compound  space group  theory  energy of formation [eV per atom]
trigonal ordered Zn0.5Hg0.5S0.25Se0.75  No. 156  PET-MAD-S 1.6 (machine-learned potential)  -0.54